Computed values

## KSbS2 (R-3m)
GGA-PBE results
wavenumber of the lowest-lying optical phonon at the Brillouin zone centre (negative if imaginary): 36.81 1/cm
mean electronic dielectric constant ε∞: 8.331
mean long-wavelength refractive index: 2.886

## CuInClBr (Amm2)
rev-vdW-DF2 results
remark: doubtful
electron effective mass: 0.37 m₀

## CdSn5S6 (Pm), -0.75% equibiaxial strain in (010)
optB88-vdW results
calculated smallest direct gap: 0.817 eV

## CuBiTe2 (R-3m)
LDA results
average DOS within approximately ±0.2 eV of the Fermi level: 0.341 states/eV per atom
average vF: 6.417 10⁵ m/s